Relaxed structures from a DFT study of one Cs atom on free-standing monolayer InSe with one Se vacancy in the upper face

They can include metastable forms and reference structures, such as a clean host or a free molecule. Learned potentials proposed many of the starting structures, and made any amorphous part.

A slab (CsIn32Se31, net moment 1 μB), relaxed in r2SCAN+rVV10:
64
Lattice="16.0297 0 0 -8.0149 13.8821 0 0 0 19" pbc="T T F"
Se 0 0.04 5.678
Se 2.03 3.512 5.789
Se 13.998 3.512 5.787
Se -3.955 13.851 5.807
Se 3.955 13.851 5.808
Se 6.024 3.484 5.909
Se 10.004 3.484 5.908
Se -0.001 6.953 5.861
Se 4.034 6.965 5.934
Se 8.015 6.974 5.935
Se 11.995 6.964 5.933
Se -6.018 10.445 5.92
Se -2.003 10.402 5.897
Se 2.001 10.402 5.896
Se 6.018 10.445 5.919
Se -0.001 13.875 5.908
In 2.006 1.151 7.008
In 14.023 1.153 7.007
In 5.993 1.15 7.148
In 10.035 1.15 7.147
In -0.001 4.608 7.061
In 3.993 4.624 7.149
In 12.036 4.624 7.148
In 8.014 4.655 7.191
In -1.994 8.093 7.166
In 1.993 8.094 7.166
In 6.024 8.152 7.213
In 10.006 8.151 7.213
In -3.997 11.585 7.171
In -0.001 11.554 7.17
In 3.997 11.585 7.17
In 8.015 11.703 7.155
In 1.899 0.791 9.802
In 14.128 0.791 9.8
In -0.002 4.523 9.843
In 6.008 1.156 9.935
In 10.019 1.156 9.934
In 4.003 4.579 9.939
In 12.024 4.579 9.938
In 8.015 12.208 9.923
In 8.013 4.673 9.978
In -1.99 8.049 9.951
In 1.988 8.05 9.951
In 6.045 8.2 10.002
In 9.983 8.199 10.002
In -0.001 11.535 9.957
In -3.993 11.55 9.966
In 3.991 11.551 9.965
Se 1.959 3.233 11.063
Se 14.067 3.233 11.063
Se 6.014 3.466 11.233
Se 10.014 3.466 11.232
Se -0.001 6.808 11.196
Se 4.017 6.92 11.209
Se 12.011 6.919 11.209
Se -1.996 10.359 11.24
Se 1.995 10.359 11.24
Se 6.118 10.586 11.171
Se 9.91 10.585 11.172
Se -3.987 13.874 11.23
Se -0.001 13.868 11.208
Se 3.984 13.874 11.229
Se 8.014 6.979 11.28
Cs -0.006 1.155 13.322

A slab (CsIn32Se31, net moment 1 μB), relaxed in r2SCAN+rVV10:
64
Lattice="16.0297 0 0 -8.0149 13.8821 0 0 0 19" pbc="T T F"
Se 7.987 13.856 5.679
Se 11.981 0 5.79
Se -1.994 3.526 5.81
Se -5.947 10.377 5.804
Se 5.994 10.361 5.787
Se 7.989 0.009 5.935
Se 1.986 3.443 5.92
Se 5.991 3.451 5.934
Se 10.008 3.473 5.907
Se -3.993 6.941 5.907
Se 0.016 6.944 5.895
Se 4.008 6.902 5.932
Se 8.018 6.919 5.907
Se -1.986 10.412 5.895
Se 2.001 10.402 5.86
Se -4.033 13.868 5.92
In 14.038 1.156 7.009
In 8.028 11.559 7.003
In 10.037 1.144 7.149
In 12.044 4.612 7.147
In 6.014 8.107 7.148
In 10.023 8.113 7.146
In 4.031 11.575 7.061
In 1.894 1.085 7.158
In 5.965 1.139 7.213
In -0.011 4.625 7.171
In 3.975 4.586 7.213
In 7.999 4.61 7.19
In -1.983 8.102 7.168
In 2.01 8.105 7.165
In -4.009 11.547 7.169
In 0.017 11.558 7.165
In 14.405 1.252 9.803
In 4.104 11.617 9.843
In 8.288 11.832 9.797
In 1.448 0.838 9.926
In 10.071 1.175 9.939
In 12.031 4.625 9.933
In 6.058 8.119 9.938
In 10.026 8.096 9.933
In 5.911 1.134 10.002
In 3.946 4.545 10.002
In 0.017 4.649 9.967
In 7.984 4.6 9.977
In -1.968 8.113 9.956
In 2.046 8.133 9.951
In -3.978 11.564 9.965
In 0.056 11.578 9.95
Se 12.262 0.078 11.063
Se 6.203 10.562 11.061
Se 3.806 0.006 11.169
Se 8.035 0.018 11.208
Se 1.917 3.293 11.173
Se -2 3.495 11.229
Se 10.029 3.472 11.232
Se -3.988 6.946 11.207
Se 4.037 6.94 11.21
Se 8.028 6.936 11.231
Se 0.048 6.974 11.239
Se -5.986 10.393 11.228
Se -1.949 10.43 11.238
Se 2.125 10.476 11.196
Se 5.987 3.449 11.28
Cs 7.027 13.284 13.321

A slab (CsIn32Se31, net moment 1 μB), relaxed in r2SCAN+rVV10:
64
Lattice="16.0297 0 0 -8.0149 13.8821 0 0 0 19" pbc="T T F"
Se -7.974 13.856 5.623
Se 5.947 10.367 5.732
Se 10.049 10.355 5.725
Se 1.984 3.498 5.795
Se -0.024 6.939 5.847
Se 3.976 6.927 5.843
Se 8.013 6.91 5.849
Se -2.016 10.405 5.826
Se 1.969 10.406 5.831
Se -3.982 13.878 5.775
Se 4.022 13.872 5.842
Se 8.027 0.008 5.892
Se 10.032 3.447 5.883
Se -1.993 3.455 5.854
Se 6.012 3.462 5.864
Se 12.013 6.902 5.887
In 8.008 11.548 6.925
In 1.981 1.137 7.025
In -4.045 11.57 7.048
In 5.982 1.14 7.125
In 14.132 1.088 7.062
In 0 4.623 7.129
In 3.979 4.606 7.104
In 8.021 4.604 7.139
In -2.018 8.103 7.12
In 1.976 8.098 7.112
In 5.996 8.098 7.065
In 10.007 8.11 7.104
In 4.002 11.545 7.073
In -0.025 11.556 7.119
In 10.059 1.133 7.153
In 12.048 4.585 7.16
In 7.794 11.832 9.718
In 14.632 0.877 9.81
In 1.645 1.224 9.841
In -4.129 11.629 9.836
In 10.086 1.142 9.944
In 5.913 1.16 9.915
In 3.987 4.617 9.89
In 8.033 4.593 9.926
In 12.075 4.556 9.948
In -0.018 4.653 9.923
In 5.995 8.047 9.85
In -2.055 8.137 9.904
In 1.961 8.113 9.901
In 9.956 8.159 9.896
In -0.07 11.578 9.903
In 3.964 11.558 9.863
Se 12.244 0.009 11.066
Se 3.767 0.067 11.083
Se 14.099 3.295 11.116
Se 5.976 10.375 11.109
Se 9.806 10.571 11.055
Se 7.987 0.017 11.162
Se 10.038 3.447 11.229
Se 1.992 3.508 11.196
Se 5.993 3.473 11.188
Se 3.98 6.947 11.156
Se 7.992 6.934 11.173
Se 11.975 6.948 11.153
Se -0.053 6.982 11.191
Se 1.955 10.438 11.176
Se -2.128 10.474 11.155
Cs 6.933 12.992 13.377

A slab (CsIn32Se31, net moment 1 μB), relaxed in r2SCAN+rVV10:
64
Lattice="16.0297 0 0 -8.0149 13.8821 0 0 0 19" pbc="T T F"
Cs 5.944 12.762 5.489
Se 4.043 0.001 8.025
Se 2.001 3.507 8.037
Se 10.023 10.384 8.045
Se -7.948 13.853 8.044
Se 8.048 0.01 8.131
Se 6.03 3.471 8.099
Se 10.05 3.451 8.126
Se -0.005 6.944 8.098
Se 4.004 6.949 8.102
Se 8.024 6.929 8.106
Se 12.027 6.904 8.136
Se -2.003 10.413 8.078
Se 2.013 10.426 8.114
Se 5.985 10.394 8.138
Se -1.973 3.416 8.154
Se 4.046 13.878 8.246
In -4.023 11.582 9.326
In 6.001 1.148 9.37
In 2.068 1.193 9.362
In 0.027 4.63 9.398
In 3.999 4.614 9.352
In 8.037 4.613 9.388
In 12.061 4.59 9.428
In -2.004 8.107 9.377
In 1.99 8.099 9.383
In 6.018 8.055 9.396
In 10.028 8.106 9.384
In -0.015 11.564 9.384
In 8.056 11.551 9.426
In 14.16 1.12 9.518
In 10.01 1.174 9.461
In 3.991 11.529 9.487
In 3.999 4.621 12.139
In -4.119 11.631 12.113
In 10.113 1.135 12.246
In 1.662 1.223 12.178
In 5.929 1.161 12.161
In 12.097 4.546 12.217
In -0.003 4.641 12.194
In 8.05 4.607 12.176
In -2.043 8.136 12.16
In 1.97 8.113 12.173
In 6.01 8.101 12.18
In 9.976 8.166 12.174
In -0.056 11.578 12.171
In 7.788 11.855 12.243
In 14.627 0.821 12.282
In 3.983 11.555 12.273
Se 3.813 0.07 13.35
Se 7.989 0.018 13.415
Se 12.203 0.015 13.417
Se -1.912 3.312 13.407
Se 6.01 3.478 13.419
Se 3.985 6.94 13.412
Se 8.014 6.931 13.436
Se 11.997 6.94 13.405
Se -0.046 6.976 13.44
Se -2.111 10.468 13.405
Se 9.869 10.543 13.371
Se 2.017 3.532 13.469
Se 10.045 3.462 13.483
Se 1.928 10.416 13.472
Se 5.967 10.359 13.511

A slab (CsIn32Se31, net moment 1 μB), relaxed in r2SCAN+rVV10:
64
Lattice="16.0297 0 0 -8.0149 13.8821 0 0 0 19" pbc="T T F"
Cs 5.923 12.687 5.473
Se -1.999 3.48 8.103
Se 10.004 3.468 8.142
Se -4.001 6.937 8.138
Se 0.007 6.941 8.135
Se 8.005 6.924 8.139
Se -5.991 10.397 8.082
Se -2 10.419 8.13
Se 2.013 10.419 8.127
Se 5.984 10.366 8.141
Se 7.972 13.846 8.078
Se 7.985 0.013 8.171
Se 11.982 0.004 8.161
Se 1.971 3.431 8.179
Se 5.98 3.452 8.158
Se 3.999 6.906 8.165
Se -4.057 13.875 8.175
In -0.018 4.63 9.439
In 7.989 4.609 9.423
In 12.033 4.615 9.403
In 6.004 8.048 9.443
In -1.994 8.105 9.41
In 2 8.101 9.418
In 10.017 8.107 9.395
In -4.018 11.549 9.429
In 8.039 11.532 9.448
In -0.001 11.564 9.418
In 3.998 11.558 9.443
In 1.933 1.113 9.502
In 5.956 1.144 9.454
In 9.975 1.177 9.453
In 14.034 1.178 9.461
In 3.97 4.587 9.454
In 5.899 1.135 12.244
In 10.098 1.163 12.24
In 3.937 4.557 12.243
In 7.98 4.603 12.211
In 12.033 4.623 12.189
In 0 4.656 12.235
In -1.98 8.122 12.198
In 2.036 8.141 12.204
In 10.016 8.109 12.181
In 6.051 8.157 12.23
In -4.003 11.562 12.224
In 0.044 11.583 12.204
In 4.111 11.627 12.22
In 1.431 0.861 12.272
In 14.414 1.22 12.276
In 8.235 11.856 12.269
Se 3.808 0.007 13.423
Se 8.018 0.023 13.448
Se 12.226 0.078 13.416
Se 1.92 3.333 13.437
Se 4.025 6.942 13.45
Se -3.996 6.952 13.437
Se 6.166 10.528 13.421
Se -2.012 3.546 13.527
Se 5.98 3.455 13.504
Se 10.019 3.487 13.474
Se 8.027 6.93 13.465
Se 0.035 6.991 13.478
Se -5.961 10.367 13.517
Se -1.96 10.434 13.475
Se 2.085 10.467 13.466

A slab (CsIn32Se31, net moment 1 μB), relaxed in r2SCAN+rVV10:
64
Lattice="16.0297 0 0 -8.0149 13.8821 0 0 0 19" pbc="T T F"
In 8.06 12.123 5.452
Se -5.841 10.321 6.186
Se -3.901 13.863 6.313
Se 1.983 3.528 6.369
Se -3.934 6.855 6.419
Se 7.987 6.911 6.428
Se 5.962 10.394 6.402
Se -1.958 3.412 6.5
Se 0.028 6.928 6.522
Se 4.024 6.948 6.516
Se -1.928 10.401 6.464
Se 0.059 13.869 6.5
Se 4.067 13.863 6.543
Se 10.056 3.439 6.604
Se 6.007 3.451 6.559
Se 2.038 10.433 6.562
In 2.187 1.219 7.533
In 10.051 8.125 7.546
In -4.051 11.523 7.602
In -2.014 8.095 7.73
In 6.06 8.187 7.729
In 6.049 1.099 7.751
In 14.071 1.137 7.84
In 0.005 4.615 7.771
In 3.978 4.645 7.754
In 12.082 4.619 7.823
In 8.027 4.659 7.766
In 2.028 8.109 7.786
In 4.122 11.53 7.806
In 0.016 11.561 7.792
In 10.068 1.111 7.852
Se -7.817 13.546 8.083
In 2.775 1.635 10.195
In 13.016 1.749 10.283
In 10.009 8.179 10.323
In -4.053 11.578 10.399
In 7.978 4.629 10.548
In -2.043 8.123 10.522
In 5.984 8.251 10.521
In 6.055 1.112 10.566
In -0.045 4.619 10.566
In 3.97 4.722 10.561
In 11.968 4.728 10.628
In 1.975 8.127 10.567
In -0.036 11.576 10.574
In 4.016 11.573 10.614
In 9.969 1.175 10.653
Se 9.727 10.593 11.284
Se 8.029 7.022 11.732
Se 5.96 3.47 11.798
Se -0.041 6.951 11.811
Se 4.011 6.985 11.832
Se 11.924 7.085 11.817
Se -2.092 10.443 11.784
Se -4.062 13.849 11.825
Se 1.96 3.458 11.885
Se 9.945 3.533 11.896
Se 1.953 10.425 11.854
Se -0.046 13.871 11.932
Se -2.014 3.559 11.961
Se 5.932 10.399 11.983
Se 3.97 13.849 11.985
Cs 7.794 13.492 12.064
In 8.262 9.436 13.548

A slab (CsIn32Se31, net moment 1 μB), relaxed in r2SCAN+rVV10:
64
Lattice="16.0297 0 0 -8.0149 13.8821 0 0 0 19" pbc="T T F"
Se 0.018 0.053 5.894
Se 4.013 0.05 6.006
Se -1.983 3.56 5.967
Se 2.003 3.559 5.973
Se 7.975 6.937 6.047
Se -3.952 6.958 5.959
Se 0.027 7.037 6.047
Se -5.998 10.457 6.031
Se -1.964 10.468 6.01
Se 12.043 0 6.08
Se 6.005 3.477 6.075
Se 10.042 3.47 6.09
Se 4.018 6.995 6.095
Se 6.057 10.443 6.123
Se 2.048 10.479 6.121
Se 8.028 0.054 6.153
In 14.09 1.228 7.239
In 10.053 8.1 7.18
In 1.975 1.224 7.253
In 8.018 4.63 7.312
In 0.012 4.698 7.275
In 3.985 4.652 7.312
In 12.067 4.674 7.291
In -2.005 8.164 7.293
In -3.979 11.617 7.275
In 5.962 1.169 7.366
In 10.082 1.162 7.386
In 6.021 8.14 7.375
In 2.017 8.157 7.369
In 0.004 11.592 7.364
In 4.072 11.595 7.405
In 8.072 11.704 7.384
In 10.042 8.125 9.937
In 1.514 1.143 10.025
In 14.512 1.191 10.003
In 8.011 4.493 10.099
In 3.954 4.609 10.095
In 0.001 4.748 10.07
In 12.049 4.667 10.084
In -2.037 8.192 10.091
In -4.094 11.618 10.057
In -0.031 11.604 10.148
In 5.87 1.147 10.161
In 10.154 1.142 10.178
In 2.009 8.179 10.157
In 5.95 8.152 10.16
In 4.126 11.576 10.202
Se 9.638 10.579 10.802
Se 3.686 0.052 11.303
Se 12.367 0.082 11.322
Se -1.962 3.505 11.316
Se 1.93 3.468 11.329
Se 8.052 6.918 11.286
Se 8.007 0.059 11.377
Se 5.966 3.474 11.416
Se 10.069 3.484 11.407
Se 3.97 6.906 11.401
Se -4.047 7.013 11.352
Se -0.038 7.042 11.385
Se -2.096 10.494 11.4
Se 2.002 10.506 11.424
Se 5.933 10.303 11.629
In 8.32 9.228 13.053
Cs 7.736 13.03 13.106

A slab (CsIn32Se31, net moment 1 μB), relaxed in r2SCAN+rVV10:
64
Lattice="16.0297 0 0 -8.0149 13.8821 0 0 0 19" pbc="T T F"
In 8.013 11.432 5.609
Se -0.003 0.083 7.133
Se -5.891 10.304 7.284
Se 5.885 10.303 7.281
Se 8.014 0 7.434
Se -2.009 3.508 7.409
Se 2.006 3.511 7.405
Se 6.008 3.452 7.425
Se 10.02 3.451 7.426
Se 3.989 6.897 7.436
Se 8.014 6.891 7.409
Se 12.036 6.897 7.437
Se -0.002 6.956 7.394
Se -1.978 10.406 7.399
Se 1.973 10.406 7.399
Se -3.985 13.863 7.392
Se 3.985 13.863 7.396
In 1.935 1.12 8.499
In 14.093 1.12 8.51
In 6.007 8.092 8.645
In 10.02 8.092 8.647
In -4.024 11.518 8.631
In 4.019 11.517 8.632
In 6.005 1.145 8.703
In 10.023 1.144 8.705
In 4.012 4.604 8.712
In 8.014 4.597 8.705
In 12.015 4.605 8.714
In -0.002 4.66 8.68
In -2.002 8.101 8.683
In 1.998 8.101 8.683
In -0.003 11.558 8.694
Cs 8.009 11.557 9.781
In 14.307 1.139 11.365
In 1.737 1.15 11.352
In -4.055 11.561 11.435
In 4.048 11.56 11.436
In 5.957 1.15 11.49
In 10.071 1.148 11.491
In 4.004 4.598 11.489
In 8.014 4.588 11.496
In 12.023 4.597 11.491
In -0.002 4.695 11.464
In -2.012 8.125 11.472
In 2.008 8.125 11.471
In 6.043 8.098 11.457
In 9.983 8.1 11.459
In -0.004 11.572 11.469
Se 3.811 0.034 12.639
Se 12.215 0.032 12.64
Se 8.013 0.009 12.741
Se -1.951 3.415 12.705
Se 1.949 3.416 12.704
Se 4.011 6.937 12.726
Se 12.015 6.937 12.727
Se -2.03 10.449 12.733
Se 2.021 10.448 12.734
Se 6.016 10.417 12.725
Se 10.001 10.423 12.719
Se 5.997 3.448 12.784
Se 10.03 3.446 12.785
Se 8.014 6.908 12.756
Se -0.002 6.984 12.766
In 8.002 12.316 13.391

A slab (CsIn32Se31, net moment 1 μB), relaxed in r2SCAN+rVV10:
64
Lattice="16.0297 0 0 -8.0149 13.8821 0 0 0 19" pbc="T T F"
Se -7.984 13.877 5.679
Se 4.053 0.014 5.785
Se 1.998 3.546 5.804
Se 5.954 10.398 5.808
Se 10.034 10.38 5.791
Se 8.043 0.024 5.931
Se 12.05 0.003 5.922
Se -1.984 3.459 5.917
Se 6.025 3.488 5.906
Se 10.041 3.466 5.934
Se 8.014 6.935 5.907
Se 12.024 6.918 5.933
Se -0.013 6.96 5.893
Se 3.998 6.96 5.906
Se -1.999 10.418 5.86
Se 1.989 10.429 5.897
In 2 1.177 7.005
In 8.004 11.585 7.008
In 5.996 1.159 7.147
In 3.988 4.63 7.145
In 6.01 8.131 7.147
In 10.017 8.123 7.148
In -4.029 11.591 7.06
In 14.139 1.105 7.159
In 10.065 1.153 7.213
In 0.015 4.64 7.167
In 8.033 4.626 7.189
In 12.057 4.601 7.211
In -2.007 8.121 7.164
In 1.986 8.117 7.168
In -0.015 11.575 7.165
In 4.011 11.564 7.172
In 1.634 1.262 9.8
In -4.103 11.631 9.842
In 7.741 11.852 9.8
In 14.575 0.843 9.926
In 5.963 1.189 9.938
In 4.002 4.638 9.931
In -2.043 8.145 9.95
In 6.008 8.114 9.934
In 9.973 8.135 9.938
In 10.115 1.147 10.001
In 8.05 4.617 9.976
In 12.09 4.555 10
In -0.012 4.659 9.962
In 1.968 8.123 9.955
In -0.055 11.59 9.95
In 3.977 11.577 9.968
Se 3.777 0.091 11.063
Se 9.826 10.581 11.062
Se 7.995 0.029 11.209
Se 12.215 0.019 11.173
Se 14.12 3.298 11.168
Se 2.004 3.506 11.227
Se 6.005 3.487 11.229
Se -0.048 6.982 11.238
Se 3.992 6.96 11.205
Se 8.004 6.952 11.232
Se 11.994 6.952 11.207
Se 1.948 10.439 11.239
Se 5.987 10.41 11.231
Se -2.124 10.488 11.195
Se 10.047 3.463 11.278
Cs -7.021 13.323 13.321

A slab (CsIn32Se31, net moment 1 μB), relaxed in r2SCAN+rVV10:
64
Lattice="16.0297 0 0 -8.0149 13.8821 0 0 0 19" pbc="T T F"
In 8.032 11.628 5.556
Se 0.011 0.334 5.995
Se -5.758 10.331 6.105
Se 5.83 10.331 6.237
Se 4.015 0.051 6.322
Se -1.997 3.562 6.323
Se 2.011 3.557 6.326
Se -3.949 6.942 6.299
Se 12.031 0.006 6.39
Se 6.001 3.478 6.393
Se 10.04 3.472 6.407
Se 7.974 6.931 6.359
Se 0.025 7.037 6.358
Se 4.011 6.979 6.43
Se -1.959 10.479 6.358
Se 8.025 0.057 6.473
Se 2.033 10.491 6.465
In 10.043 8.112 7.483
In 1.973 1.197 7.571
In 14.08 1.207 7.559
In 8.015 4.623 7.632
In 0.011 4.707 7.599
In 3.989 4.65 7.648
In 12.055 4.673 7.63
In -2.002 8.163 7.614
In -4.004 11.623 7.595
In 5.965 1.175 7.688
In 10.072 1.17 7.708
In 6.027 8.148 7.676
In 2.01 8.157 7.687
In -0.001 11.601 7.701
In 4.08 11.609 7.721
In 10.034 8.176 10.244
In 1.504 1.136 10.348
In 14.515 1.184 10.33
In 8.009 4.495 10.421
In 3.964 4.614 10.422
In 12.033 4.675 10.413
In -0.002 4.765 10.39
In -2.032 8.195 10.411
In -4.12 11.614 10.383
In 5.871 1.155 10.483
In 10.15 1.15 10.502
In 1.999 8.18 10.473
In 5.952 8.183 10.465
In -0.034 11.62 10.475
In 4.141 11.577 10.522
Se 9.64 10.588 11.19
Se 3.684 0.059 11.615
Se 12.364 0.086 11.64
Se -1.965 3.504 11.621
Se 1.928 3.466 11.633
Se 8.051 6.934 11.573
Se 8.005 0.072 11.708
Se 5.97 3.478 11.747
Se 10.061 3.487 11.74
Se 3.978 6.922 11.706
Se -0.039 7.049 11.722
Se 11.967 7.031 11.655
Se -2.104 10.503 11.71
Se 2.008 10.514 11.73
Se 5.924 10.304 11.972
In 8.304 9.197 13.406
Cs 7.747 13.025 13.444

A slab (CsIn32Se31, net moment 1 μB), relaxed in r2SCAN+rVV10:
64
Lattice="16.0297 0 0 -8.0149 13.8821 0 0 0 19" pbc="T T F"
In 8.116 11.549 5.576
Se -0.039 0.312 5.868
Se 5.744 10.337 5.97
Se 11.987 0.055 6.268
Se -2.048 3.581 6.301
Se 1.982 3.552 6.295
Se 3.95 6.95 6.29
Se 1.907 10.477 6.338
Se 5.977 3.47 6.384
Se 10.005 3.495 6.389
Se -0.071 7.05 6.368
Se 8.086 6.972 6.389
Se -4.065 7.069 6.446
Se -4.039 13.819 6.407
Se 7.967 0.043 6.463
Se -2.142 10.462 6.475
In 5.985 8.177 7.444
In 1.887 1.164 7.488
In 14.062 1.176 7.492
In 4.014 11.609 7.51
In 7.985 4.636 7.626
In -0.026 4.699 7.571
In 3.958 4.67 7.607
In 12.013 4.691 7.631
In 1.986 8.159 7.591
Se 9.561 10.67 7.622
In 5.924 1.171 7.695
In 10.045 1.168 7.651
In -2.036 8.155 7.749
In -0.062 11.583 7.686
In 9.982 8.072 7.862
In -4.024 11.645 7.9
In 6.034 8.196 10.218
In 1.513 1.137 10.276
In 14.53 1.092 10.279
In 4.153 11.596 10.305
In 10.146 1.14 10.442
In 8.004 4.5 10.417
In 12.078 4.607 10.413
In 0.008 4.734 10.359
In 3.999 4.663 10.389
In 2.046 8.179 10.381
In 5.86 1.141 10.491
In -1.987 8.152 10.548
In 0.026 11.586 10.469
In 10.134 8.068 10.636
In -4.038 11.545 10.685
Se 6.412 10.599 11.188
Se 12.341 0.039 11.544
Se -1.92 3.413 11.58
Se 1.968 3.464 11.57
Se 7.935 6.905 11.641
Se 4.086 7.03 11.609
Se 3.654 0.102 11.672
Se 8.016 0.056 11.673
Se 5.961 3.474 11.73
Se 10.056 3.461 11.709
Se 0.083 7.005 11.713
Se 2.139 10.501 11.652
Se -3.891 6.83 11.836
Se -1.908 10.455 11.863
Se -5.846 10.235 12.088
In 7.702 9.21 13.424
Cs 8.317 13.007 13.416

A slab (CsIn32Se31, net moment 1 μB), relaxed in r2SCAN+rVV10:
64
Lattice="16.0297 0 0 -8.0149 13.8821 0 0 0 19" pbc="T T F"
Cs -0.113 2.732 5.38
In 8.306 11.218 6.815
Se 15.956 0.074 7.725
Se 5.792 10.237 7.768
Se 1.853 10.358 8.025
Se 3.941 13.874 7.974
Se 5.95 3.398 8.116
Se 9.961 3.438 8.128
Se 3.933 6.833 8.068
Se -0.113 6.907 8.129
Se 8.048 6.896 8.122
Se -4.077 13.733 8.148
Se 1.948 3.441 8.158
Se 13.927 3.494 8.19
Se 11.901 7.006 8.21
Se -2.194 10.358 8.183
Se -0.078 13.829 8.15
In 3.991 11.496 9.149
In 5.966 8.104 9.234
In 1.831 1.001 9.294
In 14.045 1.008 9.265
In 1.957 8.062 9.322
In 5.913 1.089 9.415
In 9.996 1.09 9.363
In 3.979 4.584 9.42
In 7.942 4.576 9.403
In 11.901 4.655 9.439
Se 9.477 10.626 9.38
In -0.099 11.487 9.384
In -0.055 4.62 9.453
In -2.077 8.07 9.49
In 9.901 7.99 9.655
In -4.035 11.562 9.662
In 4.129 11.547 11.926
In 8.472 11.68 11.917
In 6.064 8.026 12.026
In 1.503 0.803 12.075
In 14.395 1.046 12.09
In 10.091 1.075 12.149
In 2.033 8.065 12.108
In 5.871 1.065 12.205
In 3.938 4.493 12.199
In 7.961 4.535 12.2
In 12.019 4.545 12.22
In 0.001 4.585 12.228
In 0.049 11.485 12.171
In -1.988 8.039 12.29
In 10.041 7.927 12.416
In -3.884 11.472 12.428
Se 6.283 10.478 13.007
Se 4.037 6.894 13.347
Se 2.171 10.407 13.325
Se 4.22 13.822 13.264
Se 1.921 3.226 13.357
Se 14.038 3.348 13.412
Se 9.996 3.376 13.444
Se -0.008 13.83 13.378
Se -4.255 13.877 13.429
Se 5.958 3.373 13.476
Se 7.911 6.825 13.515
Se 0.078 6.906 13.474
Se 12.104 6.795 13.606
Se -5.932 10.286 13.582
Se -1.841 10.325 13.62
